With r2SCAN molecular dynamics, we obtain for the recoil ejection of Br from the surface of surface formed when 5.1 Br atoms per nm² are added to clean Si(100) with p(2×2) dimer buckling (outermost Br atom with 1 Br-Si bond to the surface, 4.966 eV recoil along the outward surface normal, 1.18 nm² cell, 0 K, single trajectory) a potential energy gained by the system at time 16.03 fs of 0.80 eV, a potential energy gained by the system at time 34.46 fs of 1.82 eV, a potential energy gained by the system at time 52.82 fs of 2.69 eV, a potential energy gained by the system at time 80.64 fs of 3.50 eV, a potential energy gained by the system at time 112.44 fs of 3.75 eV and a potential energy gained by the system at time 152.18 fs of 3.88 eV.